Si(100) 2×1 with each dimer OH-capped on one atom and H-capped on the other, the OH-capped atoms all on the same side of the row, etch step (*Si)2(*SiH)Si(OH) + HF(g) + HF(g) → (*Si)2(*SiH)SiF + HF(g) + H2O(g) (HF replacing OH, with a second HF as the proton's relay), 1.18 nm² surface cell | rev-vdW-DF2//r²SCAN+rVV10 (remark: not checked against measurements; the surface is metastable, as it has a lower form) | joint adsorption energy of both molecules prior to reaction, with negative values for bound states: -1.41 eV
(101) surface of α-cristobalite SiO2 with 4.9 Q³ silanols per nm², reaction O-La(iPrCp)2* + H2O + H2O → O-La(iPrCp)(OH)* + iPrCpH + H2O (co-reactant's ligand exchange; following O-H* + La(iPrCp)3 → O-La(iPrCp)2* + iPrCpH; the grafted La is bonded to two O and two OH of the surface), 1.63 nm² supercell | rev-vdW-DF2//r²SCAN+rVV10 (remark: not checked against measurements) | Eco-ads (both molecules, before reaction), negative if bound: -1.62 eV | reaction energy with reactants and products at infinite separation: 0.36 eV | net energy change from isolated reactants to isolated products at the most favorable site examined: 0.32 eV | ΔE (separated reactants → adsorbed products, before desorption): -1.01 eV | desorption energy of both gaseous products: 1.37 eV
(000-1) face of 4H-SiC with one hydrogen atom bonded to every surface carbon atom, etch step (*Si)3CH + HF(g) + H2O(g) → (*Si)3CF + H2(g) + H2O(g) (HF replacing H, with H2O as the proton's relay), 0.98 nm² surface cell | RPBE//r²SCAN+rVV10 (remark: not checked against measurements; on the hexagonally stacked one of this polytype's two terraces) | simultaneous adsorption energy of both reactant molecules (below zero when bound): -0.26 eV | ΔE_rxn with reactants and products at infinite separation: 1.44 eV
β-Si3N4(0001) with 6.0 Si-H and 6.0 NH per nm², etch step (*N)2(*NH)SiH + HF(g) + NH3(g) → (*N)2SiHF···*NH2 + NH3(g) (HF adding across the Si-N back bond (to *NH), with NH3 as the proton's relay), 1.50 nm² cell | HSE06-D3(BJ)//r²SCAN+rVV10 with a CCSD(T) cluster correction (remark: not checked against measurements) | simultaneous adsorption energy of both reactant molecules (below zero when bound): -0.99 eV | ΔE_rxn with reactants and products at infinite separation: 0.12 eV | energy of the adsorbed products relative to the separated reactants: -0.05 eV | desorption energy of the gas-phase product: 0.17 eV